Simulation summary

LAK ΔSCF on r2SCAN geometries run on amorphous In-Ga-Zn-O (In:Ga:Zn = 1:1:4), O atom (neighbours Zn at 1.83 Å (which has 3 O), Zn at 1.92 Å (4 O), In at 2.12 Å (6 O), Zn at 2.50 Å (5 O); 3.26 Å from the defect) at an O vacancy holding one H (charge +1; as H on metal; the missing O was bonded to 1 In and 2 Zn; nearest metals Zn at 1.8 Å, In at 2.0 Å, Zn at 3.0 Å, Zn at 3.1 Å and Ga at 3.1 Å) (remark: not checked against measurements; a learned potential made the glass; without the cell's charged background, about 0.2 eV higher per unit of positive charge) finished: O 1s core-level shift (CLS) from the mean O binding energy in the pristine film = 0.12 eV